First-principles data

compound; symmetry; system; functional; remark; result
Pb3CdSeTe3; Cm; at 4 GPa; HSE06 hybrid DFT; -; atomic volume 29.3 Å³ per atom
monoclinic CdMg4Se2Te3; C2/m; at 1.5 GPa; r2SCAN meta-GGA; -; calculated minimum direct energy gap 1.095 eV
orthorhombic FrKMnF5; Pmmm; -; r2SCAN+rVV10; doubtful; hole effective mass mh* harmonically averaged over directions 2.580 mₑ
tetragonal ScMn2Al4; I4/mmm; -; MACE-MPA-0 (machine-learned potential); -; bulk modulus 91 GPa
rhombohedral HgCd4Se2Te3; R3m; -; MACE-MPA-0+D3(BJ) (machine-learned potential); -; ΔHf -0.37 eV/atom
orthorhombic RuIrCo; Pmm2; -; r2SCAN meta-GGA; -; ΔHf 0.09 eV/atom
monoclinic Sc3InGa2Al4As10; C2; -; HSE06 hybrid DFT; -; calculated electronic band gap 1.72 eV
hexagonal La2PdNiSb2; P-6m2; -; PET-OMat-S (machine-learned potential); -; lowest q = 0 optical phonon frequency ν_opt (minus sign if imaginary) -38.98 cm^-1
Ga4NP3; P3m1; -; PET-OMAD-S (machine-learned potential); -; atomic volume 17.8 Å³ per atom
orthorhombic NbRh; Pmma; -; GGA-PBEsol; -; "density of states within about 0.2 eV of the Fermi energy 1.020 states/eV per atom; Fermi velocity averaged over the Fermi surface 4.085 10⁵ m/s"
trigonal LiHf2Cl6; P-31m; at 1 GPa; BLYP; -; atomic volume 22.4 Å³ per atom
trigonal Pt2Mg3; P-3m1; -; r2SCAN+SOC; -; ΔHf -0.71 eV/atom